First-principles data

At the DD-RSH-CAM level, ruthenium at an interstitial site (Ru_{i}) in boron nitride in F-43m shows a distance from the Ru atom to its nearest neighbour, B (charge +2) of 1.90 Å, a distance from the Ru atom to its nearest neighbour, B (charge +1) of 1.93 Å, a distance from the Ru atom to its nearest neighbour, B (charge 0) of 1.93 Å, a distance from the Ru atom to its nearest neighbour, N (charge -1) of 1.78 Å and a distance from the Ru atom to its nearest neighbour, N (charge -2) of 1.78 Å.